Calculated properties

rhodium iridium oxide (RhIrO<sub>4</sub>) (space group Cmmm) by HSE06 hybrid DFT → calculated energy band gap 0.00 eV
calcium tin oxide (Ca<sub>3</sub>Sn<sub>2</sub>O<sub>7</sub>) (space group Cmc2<sub>1</sub>) by GW (G0W0 from r2SCAN) → calculated energy band gap 5.07 eV
WPt2Ag (space group P4/mmm) by r2SCAN meta-GGA → calculated energy band gap 0.00 eV
hafnium palladium telluride (HfPd<sub>9</sub>Te<sub>2</sub>) (space group P4/mmm) by HSE06 hybrid DFT → calculated energy band gap 0.00 eV